{"compound": "orthorhombic cobalt diantimonide", "system": "r²SCAN geometry, c < a < b setting", "method": "DFT-r2SCAN", "product ρλ of resistivity and mean free path (constant mean free path, along a) [×10⁻¹⁶ Ω m²]": 49.4, "product ρλ of resistivity and mean free path (constant mean free path, along b) [×10⁻¹⁶ Ω m²]": 54.4, "product ρλ of resistivity and mean free path (constant mean free path, along c) [×10⁻¹⁶ Ω m²]": 13.4, "product ρλ of resistivity and mean free path (constant mean free path, from the conductivity's mean over directions) [×10⁻¹⁶ Ω m²]": 26.4}
{"compound": "oxygen interstitial close to the amorphous Al2O3/amorphous InGaZnO4 interface", "system": "on the a-InGaZnO4 side, 0.5 Å from interface 1, bonds: 1 O at charge +2, 2 Ga and 1 Zn at charge -2", "method": "DFT-HSE06", "remark": "one site in one model", "net spin moment (charge state +1) [μB]": 1, "length of the O atom's shortest bond, to O (charge state +1) [Å]": 1.291, "intrinsic atomic orbital (IAO) charge of the O atom (charge state +1) [e]": -0.25, "largest Hirshfeld spin of one atom, on O (charge state +1) [μB]": 0.52}
{"compound": "gas-phase dissociative electron attachment e⁻ + MoOCl(OMe) → MoCl(OMe)⁻ + O", "method": "PBE0-D3(BJ)//ωB97X-D3(BJ)", "remark": "not checked against measurements", "thermochemical threshold energy at 0 K [eV]": 5.05}
{"compound": "TS of the protolysis MoO2Br2(g) + HI(g) → MoO2BrI(g) + HBr(g)", "system": "along the singlet reaction coordinate", "method": "ωB97X-D3(BJ)", "Mo-Br distance (breaking bond) [Å]": 2.63, "Mo-Br Mayer bond order (breaking bond)": 0.67, "H-I distance (breaking bond) [Å]": 1.79, "H-I Mayer bond order (breaking bond)": 0.59, "Mo-I distance (forming bond) [Å]": 2.84, "Mo-I Mayer bond order (forming bond)": 0.66}
{"compound": "α-quartz silicon dioxide", "system": "S-S pair (S_{O}–S_{O}), charge +2, atom: O with 2 Si at 1.58 to 1.64 Å, 3.1 Å from the defect", "method": "DFT-r2SCAN", "Bader charge of O (ground state) [e]": -1.60, "change in the Bader charge of O (from the perfect crystal) [e]": 0.02}
{"compound": "bare NiSi(010), in the setting Pnma, whose b is the shortest axis", "system": "Cl atom (in Cl4W; bonded to W, and to Ni of the surface; one of 2 alike) of reacted WCl6 (split into Cl4W (on Ni and Si) and 2 × Cl (on Si)), coverage 0.89 per nm²", "method": "r2SCAN+rVV10", "remark": "the thin slab distorts; the surface is metastable, as it has a lower form; other products may be lower", "bond length Cl-W [Å]": 2.41, "bond length Cl-Ni (to the surface) [Å]": 2.30, "height above the adsorbate-free surface's top heavy atom [Å]": 2.3}
{"compound": "Al adatom on Al/Nb-terminated D022 Al3Nb(112)", "system": "unreconstructed surface", "method": "DFT-PBEsol", "remark": "the same calculation in r2SCAN missed its lab check on pure metals' adatoms; uses lower magnetic states in which it wasn't relaxed", "migration barrier (along [11-1]) [eV]": 0.21, "activation energy of diffusion, formation plus migration (along [11-1], stoichiometric crystal at 300 °C) [eV]": 1.02, "migration barrier (across [11-1]) [eV]": 0.30, "activation energy of diffusion, formation plus migration (across [11-1], stoichiometric crystal at 300 °C) [eV]": 1.10}
{"compound": "wurtzite GaN with Cr replacing Ga at the 180° domain wall on (10-10)", "system": "zigzag inversion domain boundary (IDB*), charge state q = 0, one defect per 99 Å² of wall", "method": "PBEsol on r2SCAN+rVV10 geometries", "remark": "not checked against measurements", "binding energy to the wall (positive if they attract) [eV]": 0.266, "size of its energy difference between the two domains [eV]": 0.000}
{"compound": "amorphous 1:1:2 indium-gallium-zinc oxide", "system": "O atom (bonded to 1 In and 2 Zn; 3.54 Å from the defect) at interstitial H (charge +1; as a hydroxyl; nearest metals Zn at 2.5 Å, Zn at 2.6 Å, In at 2.8 Å, Zn at 2.8 Å and Zn at 2.9 Å)", "method": "HSE06 on r2SCAN geometries", "remark": "such values missed their lab check; a learned potential made the glass", "quadrupole coupling C_Q of ¹⁷O [MHz]": 5.29}
{"compound": "wz-Al0.75Sc0.25N containing substitutional C and O at anion-site fractions of 4.17% and 4.17%, respectively", "system": "cell and ions relaxed to zero stress, single Al36Sc12C2N44O2 SQS cell", "method": "DFT-HSE06", "remark": "this method missed its lab check", "calculated band gap (counting any defect levels) [eV]": 3.75}
{"compound": "gas-phase reaction Si(NEtMe)4 + H2O → Si(NEtMe)3(OH) + HNEtMe", "method": "PBE0-D3(BJ)", "magnitude of the transition state's imaginary frequency [cm-1]": 562, "O-H distance in the transition state (breaking bond) [Å]": 1.327, "Si-N distance in the transition state (breaking bond) [Å]": 1.906, "N-H distance in the transition state (forming bond) [Å]": 1.154, "Si-O distance in the transition state (forming bond) [Å]": 2.214}
{"compound": "Ni(111) with adsorbed CHCHCCHCHC", "method": "RPBE//rev-vdW-DF2", "remark": "the same calculation in rev-vdW-DF2 missed its lab check", "formation energy (against CH4(g) and H2(g)) [eV]": 8.90}
{"compound": "gaseous GaMe2(CH2Ph)", "system": "name: (benzyl)dimethylgallium", "method": "ωB97X-D3(BJ)", "Hirshfeld charge on the Ga atom [e]": 0.50, "Hirshfeld charge on each methyl ligand [e]": -0.17, "Hirshfeld charge on the benzyl ligand [e]": -0.17}
{"compound": "SiO2 film on the Si(001) substrate in model 3", "system": "O atom (bonded to 3 Si at 1.76 to 1.88 Å; 2.6 Å from the defect's centre; 1.6 Å into the Si from the interface) at interstitial H (charge +1; 0.5 Å into the amorphous SiO2 from the interface) in a stack", "method": "HSE06 ΔSCF", "remark": "atoms' shifts narrowly missed their lab check; one small model of the interface; includes a wider rearrangement of the stack", "core-level O 1s binding-energy shift (relative to the same atom without the defect) [eV]": 2.18}
{"compound": "layer of H adatoms on the (0001) surface of Ti5Si3 with mixed Si-Ti termination", "system": "supercell area of 1.44 nm²", "method": "rev-vdW-DF2", "mean Bader charge per adsorbate (23.6 per nm²) [e]": -0.57}
{"compound": "dissociation of adsorbed SiH3Br into SiH2Br* and H* on Si-terminated Mo5Si3(110)", "method": "r2SCAN+rVV10//rev-vdW-DF2", "remark": "the same calculation in rev-vdW-DF2 missed its lab check; the barrier may be too low, as DFT didn't follow the whole path; it probably has a faster way to split", "activation barrier from the adsorbed reactant [eV]": 0.00, "energy of the transition state relative to the gas-phase reactant [eV]": -1.47}